First-principles data

Q: What does ωB97M-V/SMD//B3LYP-D4 give for the aqueous-phase TS2 for H3O⁺ acid hydrolysis of the In-P bond in the InP model cluster In(OH)2(H2O)-PH2 (2 further explicit waters, etchant at 1 mol/L, hydrolysis; at this point: In-P breaks)?
A: The Wiberg index of the scissile In–P bond to the leaving group is 0.12, the partial charge on the central In from IAO population analysis is 1.60 e and the intrinsic atomic orbital (IAO) charge of the departing phosphorus is 0.07 e.